Simulation summary

1. B<sub>2</sub>ClBr<sub>5</sub> (#6): HSE06+D3 V/N 33.9 Å³ per atom
2. KH<sub>2</sub>I (#59): r²SCAN (remark: doubtful: it includes the strain energy of another functional's geometry) enthalpy of formation -0.88 eV per atom
3. Ba2PbSnSe3S (Pm), +2% uniaxial strain along [001], other dimensions held: PBEsol average nearest-neighbor distance ⟨d<sub>NN</sub>⟩ 2.972 angstrom, shortest bond length from Se to its first coordination sphere 2.836 angstrom
4. EuScZn<sub>4</sub> (#47): r²SCAN V/N 19.2 Å³ per atom
5. SrCaO<sub>2</sub> (#129), 4 + 4 superlattice: revTPSS V/N 15.8 Å³ per atom
6. Ti<sub>2</sub>S (#194): r²SCAN enthalpy of formation -1.11 eV per atom
7. TiPtHg (#129): LDA (VWN) DOS near E<sub>F</sub> (about ±0.2 eV) 0.936 states/eV per atom
8. MgSe (magnesium selenide) (#136), +1.6% biaxial strain in the (100) plane: GAM energy difference ΔE with respect to the unstrained lattice 3.336 meV/atom, mean in-plane normal stress in the tension-positive convention 0.763 GPa
9. Ga<sub>7</sub>AlN<sub>5</sub>As<sub>3</sub> (#156), -3% biaxial strain in the (0001) plane: HSEsol V/N 14.0 Å³ per atom
10. La2AgIn3 (P3m1): HSE06 DOS near E<sub>F</sub> (about ±0.2 eV) 0.136 states/eV per atom, G<sub>VRH</sub> 38.48 GPa, Hill-averaged Young's modulus 94.38 GPa, C<sub>11</sub> 114.9 GPa, C<sub>12</sub> 44.81 GPa, C<sub>13</sub> 32.54 GPa
11. Sr<sub>2</sub>Pd (#140): PET-MAD-S 1.6 (machine-learned potential) V/N 33.5 Å³ per atom
12. WTi<sub>2</sub>S<sub>5</sub>Te (#156), on the lattice of WMo2S5Te: rVV10 average nearest-neighbor distance ⟨d<sub>NN</sub>⟩ 2.479 angstrom, mean bond length between the Ti site and its 6 nearest neighbours 2.539 angstrom
13. SrSeO<sub>4</sub> (strontium selenate) (#88), -2.25% biaxial strain in the (001) plane: r²SCAN (remark: without LO-TO splitting) highest Γ-point phonon frequency 893 1/cm
14. Li<sub>2</sub>SiSe<sub>3</sub> (#44): PBEsol enthalpy of formation -0.84 eV per atom
15. Hg2SnGeAs4 (I-42m): HSE06 theoretical band gap 0.00 eV
16. K2HSBr (P21/m): r²SCANh theoretical band gap 4.67 eV